Simulation summary

| Compound | Space group | Theory | Remark | Result | expt. |
|---|---|---|---|---|---|
| tetragonal CdBeSi₂P₄ | I4̄ | HSE06 | - | calculated least direct gap 2.06 eV; density 3.32 g/cm³ | - |
| trigonal Ta₂Mn₂Mg₂O₉ | P3̄c1 | HSE06 | - | calculated least direct gap 4.11 eV; calculated band gap with spin-orbit coupling 4.08 eV | - |
| orthorhombic Sn₂MgO₅ | Cmcm | r2SCAN | - | calculated least direct gap 2.77 eV | - |
| orthorhombic hafnium oxide | Pbcn | HSE06 | - | calculated least direct gap 6.47 eV | HfO2 (phase not stated): smallest direct gap = 5.9 eV |
| NaMgSb | P4/nmm | HSE06 | - | calculated least direct gap 1.72 eV; calculated band gap with spin-orbit coupling 1.37 eV | - |
| rhombohedral Al₂Zn₃Se₆ | R3 | HSE06 | - | calculated least direct gap 2.93 eV | - |
| cubic double perovskite MoCaBa₂O₆ | - | HSE06 | - | calculated least direct gap 3.59 eV; calculated band gap with spin-orbit coupling 3.53 eV; density 5.73 g/cm³; energy above competing phases -37 meV/atom | - |
| Zr3O4Te2 | I4/mmm | HSE06 | - | calculated least direct gap 1.85 eV | - |
| orthorhombic NbTiBiO₆ | Pna2₁ | HSE06 | - | calculated least direct gap 3.70 eV; calculated band gap with spin-orbit coupling 3.57 eV | - |
| monoclinic Ti₄Y₃ErSi₂O₁₈ | P2₁ | HSE06 | 4f levels left out | calculated least direct gap 5.08 eV; calculated band gap with spin-orbit coupling 5.08 eV | - |
| NZP-type CsHf₂P₃O₁₂ | - | r2SCAN | - | calculated least direct gap 5.89 eV | - |
| monoclinic CoCu₂B₂O₆ | P2₁/c | r²SCANh | - | calculated least direct gap 2.16 eV; density 4.65 g/cm³; energy above competing phases 45 meV/atom | - |